Compound; Symmetry; System; Theory; Remark; Result
monoclinic Pd₅Au₇; C2/m, #12; -; r2SCAN; -; volume 16.4 A^3/atom
Cu2Al5; I4/mmm; -; MACE-MPA-0 (machine-learned potential); -; formation energy per atom -0.06 eV atom⁻¹
RhCo₃Pt; -; (11-20) surface slab, ~8 Å thick, outermost Rh replaced by Ir; PBEsol; -; magnetization M 1.18 μ_B/atom
Mg5STe3Se; Cm; -; SCAN; doubtful: it includes the strain energy of another functional's geometry; formation energy per atom -1.19 eV atom⁻¹
trigonal lead iodide; P3m1, #156; two-dimensional crystal, 4L; HSE12; -; electron affinity χ 3.58 eV
melilite-type Sr₂CuSi₂O₇; -; lithium at the copper position, 1 out of 4; HSE06; doubtful; calculated widest band gap in the vicinity of the Fermi level 2.583 eV
tetragonal Zr₂Ni₂Au; P4/mbm, #127; -; PBEsol; -; volume 15.9 A^3/atom
eta-Fe₅Si₃; -; molybdenum at the silicon position, 1 out of 12; r2SCAN; doubtful: the reference from which the result counts may be unsound; substitution energy E_sub 2.79 eV
orthorhombic Pd₈AuIn₂; Immm, #71; (0 0 1) face, t_film = 18.0 Å; HSE06; -; DOS near EF (about ±0.2 eV) 0.311 states/eV per atom
NbS2; R-3m; sheet, 2 layers; rev-vdW-DF2; -; vacuum work function 5.56 eV
mitrofanovite Pt₃Te₄; -; (11-20) face, t_film = 8.0 Å; MS-B86bl; doubtful: it includes the strain energy of another functional's geometry; γ_surf 0.79 J/m²
monoclinic Cs₂AcBiTe₄; P2/m, #10; -; r2SCAN; -; Debye temperature (elastic) 145.9 K
tetragonal RaAgPoF; P4/nmm, #129; (1 0 0) face, t_film = 9.4 Å; PBEsol; -; IP 3.52 eV
Ta2VFe; Fm-3m; -; PBEsol; -; volume 14.3 A^3/atom
Pb2HgF6; Immm; -; PET-MAD-S 1.6 (machine-learned potential); -; lowest ω_opt(Γ) (< 0 if imaginary) 58.60 cm-1
Hf3SSeTe4; P3m1; neutral Hf vacancy (next to 3 S), 36-atom cell; rVV10; doubtful: the cell, or its vacuum, may be too small for this result; DOS near EF (about ±0.4 eV) 0.268 states/eV per atom